Computed values

According to HSE06, the V<sub>Sn</sub>–H<sub>i</sub> complex in rutile SnO<sub>2</sub> (space group P4<sub>2</sub>/mnm, No. 136) (charge -2, spin 1/2, about C1 symmetry, nucleus: Sn with 6 O at 1.94 to 2.13 Å, 2.1 Å from the atom with the most spin) (remark: the isotropic part lacks core polarization) has an isotropic ¹¹⁹Sn hyperfine coupling a of 156 MHz and an axial ¹¹⁹Sn hyperfine coupling b (A∥ = a + 2b) of 6.14 MHz.